First-principles data

According to PBEsol ΔSCF on HSE06 geometries, the mean line of the regular As atoms inside the AlAs in a stack of AlAs/GaAs(001) with the AlAs coherently strained to the substrate (remark: one small model of the interface; includes this model's interface dipole) has an As 3d binding energy relative to gas-phase AsH3 (solid referenced to the GaAs valence band maximum, gas to the vacuum level) of -8.02 eV. At the PBEsol ΔSCF on HSE06 geometries level, the mean line of the regular As atoms inside the GaAs in a stack of Al0.25Ga0.75As/GaAs(001) with the Al0.25Ga0.75As coherently strained to the substrate (remark: one small model of the interface; the alloy is an ordered stand-in) shows an As 3d binding energy relative to gas-phase AsH3 (solid referenced to the GaAs valence band maximum, gas to the vacuum level) of -7.94 eV.